DFT results

PbSrI [P4/nmm] was studied in r2SCAN, where its formation enthalpy equals -1.2 eV atom⁻¹.

Cu₃TeS₃Br [R3m] was studied in r2SCAN+rVV10, where its magnetization M equals 0.0 μB/atom.

iodine pentoxide (I₂O₅) [C2] was studied in r2SCAN+D4, where its formation enthalpy equals -0.2 eV atom⁻¹. Experimentally, I2O5 (P21/c) has a formation enthalpy of -158.07 kJ/mol (298 K).

Within PBE, cubic perovskite potassium magnesium hydride is found to have a formation enthalpy of -0.3 eV atom⁻¹.

Within r2SCAN+U, ThFeI₅Br [Cc] is found to have a calculated band-gap energy of 2.7 eV.

Within r2SCAN, FeYLiH₆ [F-43m] is found to have a crystal density of 3.61 g cm⁻³, an energy relative to competing phases of -99 meV atom⁻¹ and a cohesion energy of 3.25 eV atom⁻¹.

Zn2PdO4 [Imma] was studied in r2SCAN, where its crystal density equals 6.50 g cm⁻³ and its cohesion energy equals 3.79 eV atom⁻¹.

Within r2SCAN+U, MnCoF₆ [P312] is found to have a magnetization M of 0.8 μB/atom.

Hg₇O₆F₂ [P-1] was studied in r2SCAN+D4, where its average volume per atom equals 17 A^3/atom.

Within PBE, Ir₂Sn₃Se₃ [R-3] is found to have a crystal density of 8.56 g cm⁻³, an energy relative to competing phases of 80 meV atom⁻¹, a cohesion energy of 4.38 eV atom⁻¹ and a DOS at E_F of 0.01 per eV per atom. Measurements on Ir2Sn3Se3 (rhombohedral, R-3) find a density of 9.054 g/cm³ (calculated from X-ray cell).

Within PBE, Cr₂NiS₄ [C2/m] is found to have a magnetization M of 0.0 μB/atom.

MoAlBr₈ [Cmcm] was studied in r2SCAN+U+rVV10, where its average volume per atom equals 31 A^3/atom.

Within r2SCAN, PdRb₄O₃ [Imma] is found to have an average volume per atom of 22 A^3/atom.

Within r2SCAN, Os₃ThSi₂ [P6/mmm] is found to have an average volume per atom of 17 A^3/atom.

Pd₄Ta₅Si₄ [I4/m] was studied in PBE, where its magnetization M equals 0.0 μB/atom.

tripotassium phosphate (K₃PO₄) [Pmn2₁] was studied in PBE, where its formation enthalpy equals -2.1 eV atom⁻¹. When K3PO4 (Pnma) is measured, the formation enthalpy is -1950.2 kJ/mol, or -2.5266 eV/atom (298.15 K).